Task: estimate the DFT (PBEsol) result for an isolated Mo adatom on Cu(100) whose top layer contains Co at a fraction of 1/4 (remark: not checked against measurements; a lower route may have been missed; functionals disagree on its spin; the added element's arrangement is assumed).
Answer: hopping barrier along the easiest diffusion direction 1.680 eV and adatom–surface atom exchange barrier, Eex 0.502 eV